DFT results

LiHIBr (Cm) by RS-DDH → calculated VBM–CBM gap 5.84 eV
SrAu2SiSSe3 (P1), on the lattice of SrAg2SiSSe3 by hybrid DFT (HSE06) → calculated VBM–CBM gap 0.53 eV
PbTiO3 (Imma) by DFT (PBEsol) → calculated VBM–CBM gap 1.61 eV
Ga2AlP2N (Imm2) by hybrid DFT (HSE06) → calculated VBM–CBM gap 1.29 eV
ZnTiN2 (I-42d) by DFT-LDA → calculated VBM–CBM gap 1.61 eV
WNi2 (Immm), +2% biaxial strain in the (001) plane, other dimensions held by r2SCAN+rVV10 → calculated VBM–CBM gap 0.00 eV
Ca3La3AlGa2Si3 (C2) by mBEEF → calculated VBM–CBM gap 0.00 eV
Rh2NiAl3 (P4/mmm) by TPSS → calculated VBM–CBM gap 0.00 eV
Al2B4N5Sb (R3) by B3PW91 → calculated VBM–CBM gap 3.97 eV
AsO2 (C2/c) by hybrid DFT (HSE06) → calculated VBM–CBM gap 3.50 eV
ordered PbSi0.25Ge0.75 (P3m1) by AM05 → calculated VBM–CBM gap 0.00 eV
ordered Zn0.75Cd0.25AsP (P1) by DFT-LDA → calculated VBM–CBM gap 0.48 eV
Pd9AlIn2 (Immm), +0.8% biaxial strain in the (001) plane by hybrid DFT (HSE06) → calculated VBM–CBM gap 0.00 eV
ordered BaTeSe0.5S1.5 (Fmm2) by DFT-LDA → calculated VBM–CBM gap 0.00 eV
Ga2Se2Te (I4_1md) by EV93 → calculated VBM–CBM gap 2.15 eV
Ba2CdO3 (Immm) by DFT (PBEsol) → calculated VBM–CBM gap 1.76 eV
HfNbCGa (P6_3mc), on the lattice of HfNbCSn by DFT (PBEsol) → calculated VBM–CBM gap 0.00 eV
ordered Zr0.5Ti0.5WSi (P4mm) by r2SCAN-L → calculated VBM–CBM gap 0.00 eV
CuV2O6 (P-1) by hybrid DFT (HSE06) → calculated VBM–CBM gap 3.53 eV
AlTaO4 (F-43m), on the lattice of AlVO4 by hybrid DFT (HSE06) → calculated VBM–CBM gap 6.56 eV
In3AlS6 (Cm), at 4 GPa by HSE06+D3 → calculated VBM–CBM gap 1.35 eV
ordered Ta0.5Nb0.5Co3Al2 (I4/mmm), -1.5% biaxial strain in the (001) plane by DFT (r2SCAN) → calculated VBM–CBM gap 0.00 eV
Al7P3Bi2Sb2 (R3m) by hybrid DFT (HSE06) → calculated VBM–CBM gap 0.41 eV
Cs3LaY2S6 (Cm), on the lattice of Cs3LaSc2S6 by hybrid DFT (HSE06) → calculated VBM–CBM gap 3.18 eV